Calculated properties

formula, symmetry, functional, result
Cu4Ga3InY2, No. 115, DFT (r2SCAN), bare conduction-electron plasma energy Ep 5.77 eV; unscreened plasma energy (minimum over polarisation directions) 5.41 eV; first (lowest) plasmon energy 13.49 eV; plasmonic quality factor −ε1/ε2 at 633 nm 0.89; opaque-surface solar absorptance α_sol 35 %; light transmittance τv of a 10 nm layer 42 %
Hf3ORh, No. 63, DFT (r2SCAN), bare conduction-electron plasma energy Ep 3.60 eV; unscreened plasma energy (minimum over polarisation directions) 2.76 eV; first (lowest) plasmon energy 14.48 eV; opaque-surface solar absorptance α_sol 45 %; light transmittance τv of a 10 nm layer 28 %; width of the hyperbolic frequency range 0.00 eV
Ca8CuGa2, C2/m, DFT (r2SCAN), bare conduction-electron plasma energy Ep 1.85 eV; unscreened plasma energy (minimum over polarisation directions) 1.54 eV; first (lowest) plasmon energy 10.28 eV; plasmonic quality factor −ε1/ε2 at 633 nm 0.44; opaque-surface solar absorptance α_sol 42 %; light transmittance τv of a 10 nm layer 37 %
Al4CaIr2, No. 62, DFT (r2SCAN), bare conduction-electron plasma energy Ep 3.57 eV; unscreened plasma energy (minimum over polarisation directions) 2.86 eV; first (lowest) plasmon energy 17.48 eV; plasmonic quality factor −ε1/ε2 at 633 nm 0.59; opaque-surface solar absorptance α_sol 35 %; light transmittance τv of a 10 nm layer 29 %
CTe3Ti3, No. 11, r2SCAN+rVV10, bare conduction-electron plasma energy Ep 2.12 eV; unscreened plasma energy (minimum over polarisation directions) 0.56 eV; first (lowest) plasmon energy 18.71 eV; opaque-surface solar absorptance α_sol 53 %; light transmittance τv of a 10 nm layer 33 %; width of the hyperbolic frequency range 0.31 eV
YAu4Bi, P6/mmm, DFT (r2SCAN), bare conduction-electron plasma energy Ep 6.16 eV; unscreened plasma energy (minimum over polarisation directions) 5.35 eV; first (lowest) plasmon energy 11.21 eV; plasmonic quality factor −ε1/ε2 at 633 nm 0.83; opaque-surface solar absorptance α_sol 28 %; light transmittance τv of a 10 nm layer 27 %
Au4InY2Zn, No. 123, DFT (r2SCAN), bare conduction-electron plasma energy Ep 6.16 eV; unscreened plasma energy (minimum over polarisation directions) 6.08 eV; first (lowest) plasmon energy 12.27 eV; plasmonic quality factor −ε1/ε2 at 633 nm 1.5; opaque-surface solar absorptance α_sol 26 %; light transmittance τv of a 10 nm layer 41 %
BaLa4Sb5, No. 71, r2SCAN+rVV10, bare conduction-electron plasma energy Ep 2.27 eV; unscreened plasma energy (minimum over polarisation directions) 2.02 eV; first (lowest) plasmon energy 12.84 eV; opaque-surface solar absorptance α_sol 65 %; light transmittance τv of a 10 nm layer 51 %; width of the hyperbolic frequency range 0.00 eV